{"formula": "IrCo2Al3", "sg": "P4/mmm", "case": "In substituting for Ir, 1 in 4", "xc": "DFT-HSE06", "remark": "doubtful", "net spin moment of the cell [μB]": 6.075}
{"formula": "PtPd₈Zn₂", "sg": "C2/m, No. 12", "case": "(100) surface, 20.1 Å thick", "xc": "SevenNet-0 (machine-learned potential)", "surface energy [J/m²]": 1.5}
{"formula": "Y₃CuZn₂", "sg": "P4/mmm, No. 123", "xc": "DFT-r2SCAN", "formation energy [eV per atom]": -0.3}
{"formula": "Ga₄AlN₂P₃", "sg": "R3m, No. 160", "case": "(112̄0) surface, 5.4 Å thick", "xc": "optB88-vdW", "calculated band gap [eV]": 0.8}
{"formula": "PtCu₃", "sg": "P6₃/mmc, No. 194", "case": "(0001) surface, 8.4 Å thick", "xc": "BLYP", "remark": "doubtful: it includes the strain energy of another functional's geometry", "surface energy [J/m²]": 1.0}
{"formula": "Nb₃B₂", "sg": "P4/mbm, No. 127", "case": "point defect Ga_B, on 1 of 12 sublattice sites", "xc": "HSEsol", "density of states within about 0.4 eV of the Fermi level [states/eV per atom]": 0.252}
{"formula": "Cu₂HgSnS₄", "sg": "I4̄2m, No. 121", "case": "point defect As_Cu, on 1 of 8 sublattice sites", "xc": "DFT-HSE06", "substitution energy [eV]": 3.0}
{"formula": "L12 TaIr3", "sg": "Pm-3m", "case": "Pt substituting for Ir, 1 in 24", "xc": "DFT-r2SCAN", "density of states within about 0.4 eV of the Fermi level [states/eV per atom]": 0.338}
{"formula": "L12 Fe₃Ge", "case": "point defect Co_Fe, on 1 of 24 sublattice sites", "xc": "DFT-r2SCAN", "substitution energy [eV]": 0.1}
{"formula": "ScAuAg", "case": "(110) thin film, ~7 Å thick, outermost Ag replaced by Cd", "xc": "OFR2", "density of states within about 0.2 eV of the Fermi level [states/eV per atom]": 0.552}
{"formula": "wurtzite InAs", "sg": "P6₃mc, No. 186", "case": "point defect Na_In, on 1 of 18 sublattice sites", "xc": "HSE12", "remark": "doubtful", "net spin moment of the cell [μB]": 2}
{"formula": "BaSrGa₄O₈", "sg": "Imm2, No. 44", "case": "point defect Zn_Ga, on 1 of 8 sublattice sites", "xc": "DFT-r2SCAN", "net spin moment of the cell [μB]": 1, "largest spin moment on one atom [μB]": 0.367}